DFT results

At the hybrid DFT (HSE06) level, a Cd dopant on a Co site (Cd(Co)) in CoCr₂GaO₆ (R3) (1-in-4 replacement) shows a calculated gap between filled and empty levels of 0.940 eV, a net spin moment of the cell of 23 μB and a largest spin moment on one atom of 2.882 μB. At the DFT (r2SCAN) level, a Ga dopant on a Ge site (Ga(Ge)) in a sheet of AlGeTe₃ (1-in-4 replacement) shows a density of states within about 0.4 eV of the Fermi level of 0.364 states/eV per atom. According to hybrid DFT (HSE06), BaGa₂Ni₂ (100) (I4/mmm) (thickness t = 8.3 Å) has a calculated band gap of 0.00 eV. At the DFT-LDA level, a Bi dopant on a Te site (Bi(Te)) in Ga₂S₂Te (I4₁md) (1-in-8 replacement) (remark: doubtful: it includes the strain energy of another functional's geometry) shows a substitution energy of 1.24 eV. According to SCAN+rVV10, a Te dopant on a Se site (Te(Se)) (next to 2 Mo and 1 Sn) in a sheet of MoSe₄Sn (1-in-24 replacement) (remark: doubtful: it includes the strain energy of another functional's geometry) has a substitution energy of 0.47 eV. According to MS0, Ge₂Mn (I4/mcm) has a net magnetic moment of 0.69 μB per atom. According to DFT (PBEsol), a neutral La-site vacancy (V(La)) (14-fold site) in GeLa₃N (C2/m) (30-atom supercell) has a density of states within about 0.4 eV of the Fermi level of 0.653 states/eV per atom. At the DFT (PBEsol) level, a neutral Mn vacancy in KMnCl3 (P-1) (30-atom cell, from the pure elements) shows a formation energy of 2.36 eV. At the DFT (PBEsol) level, a neutral Ge-site vacancy (V(Ge)) in CdGeNa₂O₄ (I4̄) (vs. pure elements, 40 atoms/cell) shows a formation energy of 11.51 eV. At the DFT (r2SCAN) level, a neutral Fe-site vacancy (V(Fe)) in FeGaIr (P6̄2m) (27-atom supercell) shows a density of states within about 0.4 eV of the Fermi level of 0.414 states/eV per atom, a spin polarisation near the Fermi level of -15.52 %, a net spin moment of the cell of 27.43 μB and a largest spin moment on one atom of 3.266 μB. At the OFR2 level, Zn substituting for Cu in CuAlTe2 (I-42d) (1 in 8) (remark: doubtful: it includes the strain energy of another functional's geometry) shows a substitution energy of 0.95 eV. According to DFT (PBEsol), GaPdSc (001) (Pnma) (thickness t = 11.2 Å) has a surface energy of 1.96 J/m². According to BEEF-vdW, a neutral Au-on-In antisite in PdAuAgIn (P42/mmc) (32-atom cell, from the pure elements) (remark: doubtful: it includes the strain energy of another functional's geometry) has a formation energy of 0.18 eV. At the r2SCAN+D3(BJ) level, a neutral Ru-on-Cu antisite defect (Ru(Cu)) (4-fold site) in Cu₂O₅Ru (C2/m) (32-atom supercell) shows a density of states within about 0.4 eV of the Fermi level of 0.586 states/eV per atom. According to hybrid DFT (HSE06), Pt₂Rh₅ (100) (I4/mmm) (thickness t = 6.7 Å) has a density of states within about 0.2 eV of the Fermi level of 1.086 states/eV per atom. According to hybrid DFT (HSE06), Mn (0001) (R3̄m) (thickness t = 9.9 Å) has a work function of 5.18 eV. In experiments on Mn (I-43m), the work function is 3.9 eV (polycrystal, preferred literature value). According to DFT (PBEsol), Ga₂Pt₂ScSr (P3̄m1) has a bulk modulus of 87 GPa. According to DFT (r2SCAN), the (11-20) surface of Co3AgCu2 (P3m1) (5.1 Å film) has a mean distance to the nearest neighbour of 2.407 Å, a distance between the film's outermost nuclei of 4.487 Å and a shortest distance between two atoms of 2.301 Å. At the hybrid DFT (HSE06) level, the (001) surface of Ti4MnSe8 (F-43m) (5.2 Å film) shows a largest spin moment on one atom of 4.436 μB. According to DFT (PBEsol), HfN₅Nb₄ (I4/m) has a bulk modulus of 312 GPa. At the MACE-MPA-0 (machine-learned potential) level, BaPdGe2 (R-3m) shows a bulk modulus of 61 GPa. According to DFT (PBEsol), AgCl₆K₂V (101̄0) (P3̄m1) (thickness t = 5.9 Å) has a density of states within about 0.2 eV of the Fermi level of 0.738 states/eV per atom, a spin polarisation near the Fermi level of 100 % and a largest spin moment on one atom of 1.803 μB. At the DFT (PBEsol) level, a neutral Rh-on-Sn antisite in Sc5Rh4Sn (P4/mmm) (40-atom cell) shows a density of states within about 0.4 eV of the Fermi level of 0.458 states/eV per atom. At the PET-OMAD-S (machine-learned potential) level, In substituting for Ga (site 2 of 4) in Ga7NAs6 (I-4m2) (1 in 14) shows a substitution energy of 0.49 eV.